Simulation summary

cubic NaKRbSb(110) surface (F-43m, cubic), slab thickness = 8.6 Å by hybrid DFT (HSE06) => specific surface energy 0.26 J/m²